{"formula": "ordered Mg0.5Zn0.5SnO2", "sg": "Imm2", "xc": "SevenNet-l3i5+D3(BJ) (machine-learned potential)", "remark": "without LO-TO splitting", "ω_max(Γ) [cm-1]": 538}
{"formula": "ordered Mg0.8Zn0.2Se0.2Te0.8", "sg": "R3m", "xc": "SevenNet-l3i5 (machine-learned potential)", "remark": "without LO-TO splitting", "ω_max(Γ) [cm-1]": 275}
{"formula": "Ni2AuAgSn4", "sg": "P2/m", "xc": "PET-OMat-S (machine-learned potential)", "remark": "without LO-TO splitting", "ω_max(Γ) [cm-1]": 227}
{"formula": "Cu8In2Sb", "sg": "C2/m", "xc": "SevenNet-0 (machine-learned potential)", "remark": "doubtful; without LO-TO splitting", "ω_max(Γ) [cm-1]": 313}
{"formula": "C8H7AsO2", "sg": "P21", "xc": "rVV10", "remark": "without LO-TO splitting", "ω_max(Γ) [cm-1]": 3136}
{"formula": "LiTmNiSn", "sg": "F-43m", "xc": "PET-OMat-S (machine-learned potential)", "remark": "without LO-TO splitting", "ω_max(Γ) [cm-1]": 367}
{"formula": "Cu2HgSiO4", "sg": "Pmn21", "xc": "SevenNet-l3i5 (machine-learned potential)", "remark": "without LO-TO splitting", "ω_max(Γ) [cm-1]": 886}
{"formula": "C5OsSe5", "sg": "C2/c", "xc": "rVV10", "remark": "without LO-TO splitting", "ω_max(Γ) [cm-1]": 1198}
{"formula": "ZnPtSn", "sg": "F-43m", "xc": "PBEsol", "remark": "without LO-TO splitting", "ω_max(Γ) [cm-1]": 164}
{"formula": "TaNbIr", "sg": "Fmmm", "xc": "PBEsol", "remark": "without LO-TO splitting", "ω_max(Γ) [cm-1]": 260}
{"formula": "Pt2ZnSi2", "sg": "C2/m", "xc": "LDA", "remark": "without LO-TO splitting", "ω_max(Γ) [cm-1]": 472}
{"formula": "RbLi2LaCl6", "sg": "R-3", "xc": "PBEsol", "remark": "without LO-TO splitting", "ω_max(Γ) [cm-1]": 298}
{"formula": "FePd3Ag", "sg": "Cmcm", "xc": "MACE-MPA-0 (machine-learned potential)", "remark": "without LO-TO splitting", "ω_max(Γ) [cm-1]": 198}
{"formula": "InTa3Bi5", "sg": "P6/mmm", "xc": "PET-OMat-S (machine-learned potential)", "remark": "without LO-TO splitting", "ω_max(Γ) [cm-1]": 177}
{"formula": "PdNiCu3", "sg": "C2/c", "xc": "MACE-MPA-0 (machine-learned potential)", "remark": "without LO-TO splitting", "ω_max(Γ) [cm-1]": 240}
{"formula": "Hf3Zr2RuN6", "sg": "P3m1", "xc": "PBEsol", "remark": "without LO-TO splitting", "ω_max(Γ) [cm-1]": 649}